According to r2SCAN+rVV10, a C atom (bonded to 2 H and 2 C; one of 2 alike) of intact adsorbed BuSH on bare TiN(100) surface (at a coverage of 0.86/nm²) has a C-H bond distance of 1.10 Å, a r(C-C) of 1.52 Å and a height above the topmost non-hydrogen atom of the adsorbate-free surface of 3.4 Å. At the r²SCAN level, a freestanding 0.99-nm-thick (110)-oriented thin film of copper dialuminide (CuAl₂) [I4/mcm] (atomic layers: 9, termination: Al on both faces, as-cut spacing to next Al layer: 1.35 Å, adsorbate: ordered N on top face, coverage: 4.9 atoms/nm², temperature: 300 K, transport direction: [1-1-1]) (remark: not checked against measurements) shows a conductance per unit width in the ballistic limit (Fermi energy shifted by -0.2 eV) of 6.15 G₀/nm, a conductance per unit width in the ballistic limit (Fermi energy shifted by -0.1 eV) of 6.21 G₀/nm, a conductance per unit width in the ballistic limit (Fermi energy shifted by +0.1 eV) of 7.23 G₀/nm and a conductance per unit width in the ballistic limit (Fermi energy shifted by +0.2 eV) of 7.46 G₀/nm. According to PBE0-D3(BJ)/SMD//B3LYP-D4, B–O bond cleavage in B(OH)₂-OB(OH)₂ (a cluster model of B₂O₃) by HF in aqueous solution (3 additional explicit H₂O, etchant at 1 mol L⁻¹, associative reaction path) (remark: this method missed its lab check; the change with temperature is unreliable) has a lg(k/s⁻¹) per bond from Eyring theory at 80 °C and c(etchant) = 1 mol/L of 3.9. According to RPBE//r2SCAN+rVV10, the etch step (*O)3Si(OH) + HF(g) + H2O(g) → (*O)3SiF + H2O(g) + H2O(g) (HF replacing OH, with H2O as the proton's relay) on amorphous SiO2 with 1.4 free OH per nm² (at the Si that starts bonded to O at 1.62, O at 1.64, O at 1.64 and O at 1.66 Å, whose 1.62 Å bond breaks, 1.45 nm² cell) (remark: not checked against measurements; a lower adsorbed state, with the proton already passed, may exist; one patch of a glass that a learned potential made; one site of one small amorphous model; the surface is metastable, as it has a lower form) has a total adsorption energy of the two co-adsorbed reactants (negative for exothermic adsorption) of -0.06 eV.